Relaxed structures from a DFT study of Be on Si's site at the 90° Shockley partial in Si (Fd-3m)

They can include metastable forms and reference structures, such as a clean host or a free molecule. Learned potentials proposed many of the starting structures, and made any amorphous part.

The defect in the dipole's cell (BeSi575), relaxed in r2SCAN:
576
Lattice="18.8433 -18.9121 -0.0004 21.0148 18.9121 -0.0003 0 0 15.3992" pbc="T T T"
Si 16.451 -12.985 0.047
Si 23.079 -12.995 0.046
Si 18.668 -12.2 0.04
Si 25.252 -12.164 0.038
Si 11.939 -9.824 0.032
Si 18.64 -9.839 -0.001
Si 14.178 -9.033 0
Si 9.706 -5.78 0.048
Si 30.739 5.851 0.04
Si 32.966 6.696 0.046
Si 26.258 9.061 0.002
Si 21.784 9.851 -0.002
Si 28.495 9.868 0.033
Si 15.153 12.174 0.03
Si 21.747 12.212 0.037
Si 17.328 13.002 0.037
Si 23.963 13 0.048
Si 20.999 -16.152 0.101
Si 16.543 -15.346 0.089
Si 7.474 -6.647 0.052
Si 9.695 -3.365 0.068
Si 31.698 -2.848 0.074
Si 5.058 -2.746 0.108
Si 35.343 2.765 0.101
Si 8.647 2.894 0.129
Si 30.774 3.457 0.051
Si 4.334 3.565 0.102
Si 17.221 15.355 0.088
Si 23.86 15.36 0.09
Si 19.399 16.163 0.096
Si 37.91 -0.394 0.186
Si 2.465 0.402 0.191
Si 35.64 0.405 0.242
Si 31.106 -0.56 0.31
Si 4.726 -0.391 0.26
Si 9.089 0.616 0.535
Si 11.363 0.626 1.423
Be 28.896 -0.678 1.675
Si 15.76 -0.394 1.691
Si 24.759 0.387 1.713
Si 26.476 -3.61 1.847
Si 13.155 -3.467 1.825
Si 19.917 -3.54 1.83
Si 28.664 -2.843 1.834
Si 15.459 -2.738 1.82
Si 22.158 -2.737 1.824
Si 22.469 -0.392 1.752
Si 18.027 0.396 1.755
Si 18.298 2.745 1.816
Si 25.013 2.74 1.822
Si 11.779 2.908 1.784
Si 20.537 3.548 1.83
Si 27.314 3.474 1.831
Si 13.995 3.593 1.803
Si 14.055 5.931 1.842
Si 15.294 -9.835 1.93
Si 21.945 -9.849 1.921
Si 28.516 -9.805 1.867
Si 17.527 -9.053 1.919
Si 24.14 -9.047 1.913
Si 30.721 -6.796 1.857
Si 17.565 -6.689 1.877
Si 24.166 -6.705 1.877
Si 32.883 -5.954 1.943
Si 19.8 -5.899 1.87
Si 26.369 -5.94 1.862
Si 13.089 -5.847 1.88
Si 20.638 5.908 1.868
Si 27.352 5.86 1.878
Si 16.259 6.704 1.864
Si 22.871 6.699 1.879
Si 9.684 6.791 1.861
Si 16.277 9.049 1.902
Si 22.899 9.064 1.918
Si 11.899 9.801 1.863
Si 18.473 9.855 1.914
Si 25.13 9.85 1.93
Si 17.683 -16.141 2.02
Si 19.882 -15.351 2.017
Si 13.082 -13.01 1.98
Si 19.781 -12.995 1.971
Si 15.312 -12.207 1.966
Si 21.979 -12.203 1.965
Si 10.817 -9.013 1.959
Si 10.829 -6.61 1.961
Si 6.315 -5.881 1.982
Si 32.8 -3.61 2.001
Si 6.239 -3.51 2.02
Si 34.944 -2.756 2.009
Si 8.463 -2.646 2.03
Si 31.923 2.685 2.02
Si 5.434 2.767 2.038
Si 34.16 3.526 2.014
Si 7.565 3.655 2.042
Si 7.505 5.986 1.97
Si 29.602 6.647 1.959
Si 29.611 9.049 1.96
Si 18.431 12.21 1.955
Si 25.103 12.221 1.966
Si 20.629 13.003 1.966
Si 20.518 15.359 2.01
Si 22.717 16.152 2.021
Si 1.389 -0.401 2.107
Si 34.465 -0.429 2.126
Si 38.989 0.41 2.099
Si 5.797 0.421 2.209
Si 32.089 0.311 2.284
Si 8.081 -0.31 2.394
Si 12.383 -0.303 3.419
Si 27.978 0.328 3.415
Si 14.68 0.405 3.591
Si 29.637 -3.782 3.74
Si 25.425 -2.743 3.735
Si 12.029 -2.642 3.741
Si 19.11 -0.398 3.683
Si 25.727 -0.391 3.674
Si 21.374 0.405 3.685
Si 15.006 2.748 3.719
Si 21.63 2.758 3.749
Si 17.229 3.539 3.744
Si 10.776 3.754 3.736
Si 18.636 -9.844 3.849
Si 25.223 -9.835 3.842
Si 20.851 -9.052 3.84
Si 27.42 -9.065 3.799
Si 14.17 -9.042 3.85
Si 14.202 -6.661 3.809
Si 20.885 -6.693 3.802
Si 27.424 -6.749 3.785
Si 29.642 -6.078 3.786
Si 16.458 -5.898 3.797
Si 23.098 -5.892 3.793
Si 16.562 -3.535 3.751
Si 23.208 -3.536 3.759
Si 18.827 -2.749 3.75
Si 28.375 2.649 3.778
Si 23.894 3.542 3.751
Si 17.328 5.896 3.783
Si 23.981 5.907 3.797
Si 10.78 6.058 3.774
Si 13 6.735 3.772
Si 19.543 6.698 3.796
Si 26.234 6.676 3.809
Si 12.999 9.055 3.79
Si 19.57 9.058 3.834
Si 26.257 9.059 3.849
Si 15.189 9.846 3.825
Si 21.785 9.851 3.846
Si 20.999 -16.153 3.949
Si 16.539 -15.351 3.935
Si 16.447 -12.99 3.896
Si 23.078 -12.996 3.896
Si 18.664 -12.205 3.889
Si 25.252 -12.167 3.889
Si 11.929 -9.84 3.883
Si 7.473 -6.647 3.902
Si 9.705 -5.78 3.898
Si 9.695 -3.365 3.918
Si 35.337 2.761 3.944
Si 30.701 3.394 3.919
Si 30.712 5.808 3.899
Si 32.944 6.673 3.9
Si 28.494 9.868 3.883
Si 15.148 12.186 3.863
Si 21.747 12.212 3.885
Si 17.324 13.007 3.881
Si 23.963 13 3.896
Si 17.212 15.361 3.929
Si 23.861 15.36 3.938
Si 19.392 16.163 3.935
Si 31.748 -2.885 3.97
Si 5.059 -2.746 3.957
Si 37.871 -0.397 4.001
Si 2.466 0.402 4.036
Si 35.578 0.392 4.038
Si 8.649 2.893 3.979
Si 4.333 3.564 3.951
Si 4.727 -0.392 4.108
Si 31.248 -0.612 4.352
Si 9.091 0.616 4.386
Si 28.999 -0.618 5.264
Si 11.367 0.626 5.275
Si 15.761 -0.394 5.541
Si 28.635 -2.907 5.631
Si 22.403 -0.386 5.632
Si 18.027 0.395 5.604
Si 24.647 0.411 5.593
Si 11.78 2.907 5.635
Si 28.52 -9.809 5.719
Si 30.737 -6.805 5.716
Si 17.561 -6.69 5.728
Si 24.162 -6.702 5.722
Si 19.793 -5.9 5.721
Si 26.366 -5.935 5.7
Si 13.088 -5.848 5.729
Si 26.425 -3.598 5.665
Si 13.155 -3.468 5.674
Si 19.905 -3.541 5.684
Si 15.458 -2.739 5.67
Si 22.139 -2.737 5.677
Si 18.298 2.745 5.665
Si 24.973 2.755 5.688
Si 20.536 3.548 5.678
Si 27.268 3.503 5.692
Si 13.997 3.592 5.654
Si 14.056 5.93 5.692
Si 20.637 5.908 5.717
Si 27.335 5.878 5.742
Si 16.261 6.705 5.711
Si 22.87 6.699 5.727
Si 9.686 6.789 5.713
Si 16.277 9.051 5.745
Si 11.905 9.794 5.719
Si 13.087 -13.01 5.828
Si 19.78 -12.996 5.82
Si 15.315 -12.205 5.815
Si 21.978 -12.203 5.814
Si 15.294 -9.834 5.779
Si 21.944 -9.849 5.77
Si 17.526 -9.053 5.768
Si 10.814 -9.015 5.809
Si 24.14 -9.045 5.76
Si 10.828 -6.611 5.811
Si 32.909 -5.981 5.806
Si 6.314 -5.881 5.832
Si 7.506 5.985 5.82
Si 29.593 6.643 5.811
Si 29.609 9.046 5.81
Si 22.898 9.063 5.767
Si 25.129 9.85 5.779
Si 18.474 9.854 5.762
Si 18.43 12.21 5.8
Si 25.102 12.221 5.816
Si 20.628 13.004 5.813
Si 17.681 -16.142 5.865
Si 19.881 -15.352 5.865
Si 32.849 -3.649 5.869
Si 6.238 -3.51 5.869
Si 34.975 -2.756 5.874
Si 8.462 -2.646 5.88
Si 1.375 -0.402 5.941
Si 38.967 0.405 5.924
Si 31.948 2.67 5.865
Si 5.434 2.767 5.886
Si 34.17 3.53 5.861
Si 7.566 3.654 5.891
Si 20.517 15.361 5.854
Si 22.715 16.152 5.866
Si 34.584 -0.411 6.028
Si 5.797 0.42 6.058
Si 8.08 -0.31 6.243
Si 32.304 0.325 6.189
Si 12.388 -0.303 7.271
Si 28.04 0.312 7.273
Si 14.689 0.404 7.447
Si 19.087 -0.398 7.548
Si 25.752 -0.397 7.47
Si 27.421 -9.057 7.644
Si 27.423 -6.737 7.626
Si 29.64 -6.057 7.621
Si 16.455 -5.899 7.648
Si 23.1 -5.89 7.641
Si 29.643 -3.751 7.579
Si 16.558 -3.536 7.604
Si 23.205 -3.533 7.604
Si 18.819 -2.749 7.605
Si 25.426 -2.743 7.581
Si 12.031 -2.643 7.592
Si 21.337 0.411 7.559
Si 15.009 2.748 7.571
Si 28.397 2.657 7.595
Si 21.614 2.762 7.608
Si 17.232 3.538 7.596
Si 23.873 3.554 7.615
Si 10.775 3.752 7.586
Si 17.329 5.897 7.634
Si 10.781 6.056 7.625
Si 13.002 6.731 7.624
Si 19.545 6.696 7.648
Si 13.004 9.049 7.644
Si 16.453 -12.985 7.745
Si 23.079 -12.995 7.745
Si 18.669 -12.2 7.739
Si 25.253 -12.164 7.738
Si 11.93 -9.84 7.732
Si 18.638 -9.84 7.698
Si 25.224 -9.831 7.689
Si 14.17 -9.042 7.7
Si 20.853 -9.049 7.689
Si 14.2 -6.662 7.659
Si 20.886 -6.691 7.65
Si 9.705 -5.779 7.747
Si 30.717 5.806 7.743
Si 23.972 5.916 7.655
Si 26.224 6.69 7.668
Si 32.948 6.673 7.748
Si 19.569 9.057 7.684
Si 26.253 9.068 7.705
Si 15.198 9.83 7.68
Si 21.785 9.849 7.698
Si 28.492 9.869 7.733
Si 15.167 12.163 7.721
Si 21.746 12.211 7.735
Si 17.337 13.001 7.735
Si 23.961 12.999 7.746
Si 20.998 -16.153 7.797
Si 16.549 -15.345 7.785
Si 7.473 -6.646 7.752
Si 9.696 -3.364 7.768
Si 31.77 -2.889 7.805
Si 5.055 -2.746 7.805
Si 35.353 2.765 7.794
Si 8.648 2.893 7.829
Si 30.724 3.389 7.758
Si 4.333 3.565 7.8
Si 17.238 15.354 7.784
Si 23.857 15.36 7.787
Si 19.411 16.163 7.791
Si 37.929 -0.392 7.872
Si 2.454 0.4 7.878
Si 35.675 0.408 7.92
Si 4.719 -0.392 7.953
Si 31.322 -0.61 8.189
Si 9.09 0.616 8.235
Si 29.067 -0.621 9.115
Si 11.364 0.625 9.124
Si 15.765 -0.394 9.403
Si 24.693 0.407 9.423
Si 26.371 -5.929 9.547
Si 26.437 -3.591 9.509
Si 13.155 -3.468 9.527
Si 19.908 -3.539 9.533
Si 28.65 -2.902 9.484
Si 15.46 -2.738 9.525
Si 22.144 -2.735 9.525
Si 22.433 -0.386 9.47
Si 18.034 0.395 9.477
Si 18.298 2.746 9.523
Si 24.984 2.753 9.53
Si 11.78 2.906 9.485
Si 20.536 3.547 9.542
Si 27.281 3.49 9.528
Si 13.997 3.59 9.504
Si 14.057 5.928 9.544
Si 15.296 -9.832 9.628
Si 21.947 -9.845 9.619
Si 28.52 -9.805 9.565
Si 17.528 -9.051 9.618
Si 24.143 -9.041 9.609
Si 30.735 -6.793 9.555
Si 17.564 -6.688 9.577
Si 24.166 -6.697 9.57
Si 19.797 -5.898 9.571
Si 13.089 -5.848 9.58
Si 20.636 5.908 9.574
Si 27.342 5.871 9.582
Si 16.262 6.702 9.565
Si 22.87 6.697 9.588
Si 9.685 6.791 9.56
Si 16.28 9.047 9.603
Si 22.897 9.063 9.622
Si 11.903 9.803 9.563
Si 18.476 9.852 9.615
Si 25.128 9.851 9.635
Si 17.69 -16.139 9.716
Si 19.887 -15.348 9.715
Si 13.093 -13.006 9.676
Si 19.784 -12.993 9.67
Si 15.319 -12.202 9.664
Si 21.982 -12.199 9.663
Si 10.815 -9.015 9.657
Si 10.829 -6.611 9.66
Si 32.916 -5.991 9.65
Si 6.312 -5.879 9.681
Si 32.862 -3.662 9.706
Si 6.237 -3.508 9.719
Si 34.984 -2.759 9.716
Si 8.461 -2.645 9.729
Si 31.962 2.671 9.711
Si 5.431 2.767 9.736
Si 34.181 3.534 9.708
Si 7.564 3.655 9.74
Si 7.506 5.987 9.669
Si 29.597 6.642 9.656
Si 29.61 9.046 9.657
Si 18.435 12.207 9.656
Si 25.1 12.223 9.669
Si 20.632 13.003 9.667
Si 20.523 15.359 9.712
Si 22.72 16.153 9.722
Si 1.396 -0.4 9.804
Si 39.002 0.412 9.794
Si 34.621 -0.409 9.869
Si 5.79 0.42 9.905
Si 32.351 0.33 10.029
Si 8.076 -0.31 10.091
Si 12.38 -0.303 11.12
Si 28.074 0.327 11.105
Si 25.792 -0.398 11.313
Si 14.677 0.405 11.296
Si 29.656 -3.751 11.433
Si 25.436 -2.741 11.428
Si 12.028 -2.643 11.442
Si 19.131 -0.399 11.41
Si 21.409 0.402 11.429
Si 15.005 2.747 11.422
Si 28.413 2.667 11.44
Si 17.227 3.54 11.449
Si 10.774 3.754 11.435
Si 18.641 -9.838 11.548
Si 25.225 -9.829 11.538
Si 27.423 -9.056 11.492
Si 14.173 -9.039 11.549
Si 20.856 -9.047 11.539
Si 14.204 -6.659 11.509
Si 20.89 -6.688 11.499
Si 27.426 -6.736 11.474
Si 29.644 -6.057 11.47
Si 16.461 -5.896 11.498
Si 23.105 -5.886 11.49
Si 16.566 -3.534 11.456
Si 23.214 -3.529 11.451
Si 18.833 -2.747 11.459
Si 21.634 2.756 11.464
Si 23.898 3.534 11.475
Si 17.327 5.897 11.487
Si 23.983 5.903 11.509
Si 10.78 6.058 11.473
Si 12.999 6.735 11.471
Si 19.542 6.699 11.5
Si 26.235 6.673 11.519
Si 12.999 9.055 11.491
Si 19.57 9.058 11.537
Si 15.194 9.835 11.533
Si 16.555 -15.343 11.634
Si 16.457 -12.983 11.594
Si 23.08 -12.993 11.595
Si 18.672 -12.198 11.589
Si 25.254 -12.163 11.587
Si 11.933 -9.836 11.581
Si 7.472 -6.645 11.6
Si 9.705 -5.779 11.596
Si 9.694 -3.364 11.617
Si 31.791 -2.902 11.638
Si 35.36 2.767 11.642
Si 30.736 3.399 11.601
Si 30.723 5.814 11.59
Si 32.953 6.678 11.595
Si 26.257 9.058 11.555
Si 21.784 9.852 11.55
Si 28.493 9.869 11.581
Si 15.16 12.17 11.579
Si 21.747 12.213 11.588
Si 17.333 13.001 11.586
Si 23.962 13.002 11.599
Si 17.228 15.353 11.638
Si 23.86 15.361 11.641
Si 19.405 16.162 11.645
Si 20.999 -16.151 11.65
Si 5.058 -2.745 11.658
Si 37.935 -0.392 11.727
Si 2.464 0.403 11.74
Si 8.646 2.894 11.678
Si 4.334 3.566 11.651
Si 4.725 -0.391 11.81
Si 35.68 0.409 11.774
Si 31.373 -0.619 12.001
Si 9.086 0.616 12.084
Si 29.138 -0.63 12.915
Si 11.36 0.626 12.973
Si 15.761 -0.394 13.244
Si 28.657 -2.9 13.336
Si 18.028 0.396 13.311
Si 24.845 0.383 13.333
Si 11.777 2.907 13.334
Si 28.518 -9.804 13.416
Si 30.728 -6.793 13.41
Si 17.57 -6.684 13.428
Si 24.17 -6.696 13.419
Si 19.805 -5.896 13.422
Si 26.376 -5.929 13.396
Si 13.089 -5.846 13.429
Si 26.444 -3.59 13.355
Si 13.155 -3.467 13.375
Si 19.926 -3.536 13.387
Si 15.459 -2.738 13.372
Si 22.172 -2.735 13.385
Si 22.523 -0.394 13.356
Si 18.299 2.745 13.369
Si 25.021 2.741 13.398
Si 20.537 3.549 13.386
Si 27.314 3.472 13.395
Si 13.993 3.593 13.353
Si 14.054 5.931 13.392
Si 20.637 5.909 13.42
Si 27.356 5.861 13.441
Si 16.259 6.704 13.416
Si 22.871 6.699 13.433
Si 9.685 6.793 13.41
Si 11.901 9.803 13.413
Si 13.097 -12.999 13.525
Si 19.782 -12.993 13.521
Si 15.323 -12.198 13.514
Si 21.981 -12.2 13.514
Si 15.3 -9.827 13.478
Si 21.947 -9.845 13.469
Si 10.818 -9.011 13.507
Si 17.532 -9.048 13.468
Si 24.144 -9.04 13.459
Si 10.829 -6.609 13.509
Si 32.902 -5.979 13.509
Si 6.314 -5.881 13.532
Si 7.506 5.987 13.519
Si 29.605 6.651 13.503
Si 16.277 9.049 13.455
Si 22.899 9.063 13.469
Si 29.612 9.052 13.505
Si 25.13 9.85 13.482
Si 18.473 9.854 13.466
Si 18.432 12.209 13.507
Si 25.103 12.221 13.517
Si 20.63 13.004 13.518
Si 17.685 -16.14 13.571
Si 19.884 -15.349 13.568
Si 32.83 -3.645 13.573
Si 6.239 -3.509 13.57
Si 34.966 -2.761 13.572
Si 8.462 -2.646 13.579
Si 31.972 2.692 13.555
Si 5.433 2.768 13.587
Si 34.19 3.542 13.554
Si 7.565 3.656 13.591
Si 20.52 15.361 13.564
Si 22.718 16.154 13.573
Si 1.39 -0.399 13.66
Si 34.62 -0.413 13.721
Si 38.991 0.41 13.655
Si 5.796 0.421 13.759
Si 8.079 -0.31 13.943
Si 32.346 0.349 13.867
Si 12.381 -0.303 14.968
Si 28.518 0.309 15.029
Si 14.679 0.406 15.142
Si 25.996 -0.452 15.25
Si 19.113 -0.398 15.238
Si 21.38 0.406 15.245
Si 27.418 -9.057 15.344
Si 27.415 -6.739 15.331
Si 29.63 -6.057 15.321
Si 16.462 -5.895 15.347
Si 23.114 -5.889 15.345
Si 29.593 -3.755 15.317
Si 16.565 -3.533 15.302
Si 23.239 -3.531 15.312
Si 25.484 -2.766 15.307
Si 18.83 -2.747 15.303
Si 12.029 -2.643 15.291
Si 15.005 2.749 15.269
Si 28.5 2.68 15.303
Si 21.632 2.758 15.304
Si 17.228 3.54 15.295
Si 23.896 3.543 15.314
Si 10.774 3.754 15.285
Si 17.327 5.897 15.335
Si 10.779 6.058 15.323
Si 12.998 6.735 15.321
Si 19.542 6.699 15.348
Si 12.998 9.054 15.34
Si 25.222 -9.831 15.39
Si 20.856 -9.048 15.39
Si 14.206 -6.655 15.359
Si 20.896 -6.688 15.351
Si 23.982 5.908 15.351
Si 26.235 6.678 15.363
Si 19.569 9.059 15.385
Si 15.191 9.838 15.383
